Computed values

Q: What does MACE-MPA-0 (machine-learned potential) give for Mn4Zn3GaGe4 in Amm2, #38?
A: The VRH shear modulus G is 39.68 GPa, the VRH Young's modulus is 102.6 GPa, the largest normal-mode wavenumber at the simulation cell's Brillouin-zone center is 213.0 cm-1, the mixing energy relative to MnGaGe and MnZnGe in the I4/mmm structure is 3.570 meV/atom, the Hill-averaged Poisson ratio is 0.293 and the vL (polycrystal) is 4.334 km/s.

Q: What does GGA-PBEsol give for Nb8CuAg3 in I4mm, #107?
A: The mass density is 9.241 g/cc, the ⟨dNN⟩ is 2.779 Å, the lattice parameter a is 4.673 Å, the unit-cell edge length c is 18.61 Å, the mean bond length at the Cu site for 9-fold coordination is 2.787 Å and the mean bond length at the Ag site for 9-fold coordination is 2.796 Å.

Task: estimate the r²SCAN result for Ba2Au3Pb in Pmm2 (remark: without LO-TO splitting).
Answer: highest-frequency Γ mode without LO–TO splitting 123 cm-1

Task: estimate the HSE06 result for AgTi4 in I4/mmm, #139 (shear strain of +1.5% between the [100] and [001] directions) (remark: without LO-TO splitting).
Answer: highest-frequency Γ mode without LO–TO splitting 272 cm-1

Task: estimate the r²SCAN+D3(BJ)-ATM result for LuScV2O8 in I-4.
Answer: average volume per atom 10.8 Å³ per atom

Q: What does HISS give for Mg2LiNi in P4/mmm, #123 (remark: doubtful)?
A: The average vF is 7.146 10⁵ m/s.

Q: What does GGA-PBEsol give for LaZrCo2Ge2 in P-3m1, #164?
A: The DOS within ~0.2 eV of EF is 0.716 states/eV per atom.

Task: estimate the PBEsol+DMFT result for dicalcium cuprate (Ca2CuO3) in Immm, #71 ((100) plane strained biaxially by -2%) (remark: doubtful: the run may have ended in a false, metastable or unconverged electronic or spin state).
Answer: highest long-lived on-site d-electron moment in the paramagnetic (PM) phase 0.283 Bohr magnetons, max. instantaneous d moment 0.815 Bohr magnetons and mass enhancement m*/m 2.529

Q: What does r²SCAN give for Rb2TeBr4I2 in C2/m, #12?
A: The formation energy from the elements is -1.22 eV per atom.

Q: What does MS0 give for ScAlN2 in P3m1 (-1.6% biaxial strain in the (0001) plane)?
A: The average volume per atom is 12.3 Å³ per atom.

Q: What does GGA-PBEsol give for CsAgSe in P4/nmm, #129 (remark: without LO-TO splitting)?
A: The highest-frequency Γ mode without LO–TO splitting is 136 cm-1.

Task: estimate the LDA result for ZrNiSi2 in Pmma, #51 (at the lattice parameters of ZrTiSi2).
Answer: calculated band gap Eg 0.00 eV

Task: estimate the rMS-RPBEl result for WZnAl2 in I-4m2, #119 (10 GPa).
Answer: DOS within ~0.2 eV of EF 0.126 states/eV per atom

Q: What does PET-OMat-S+D3(BJ) (machine-learned potential) give for C2H3AgClN in P2_1/m, #11 (1.5 GPa) (remark: without LO-TO splitting)?
A: The highest-frequency Γ mode without LO–TO splitting is 3058 cm-1.

Q: What does HSE06+D3(BJ) give for Sc2CH2 in P-3m1, #164?
A: The average volume per atom is 10.3 Å³ per atom.

Task: estimate the PET-MAD-S 1.6 (machine-learned potential) result for BaPtGa in P-6m2, #187.
Answer: lowest optical phonon frequency at Γ (imaginary shown as negative) 74.72 cm-1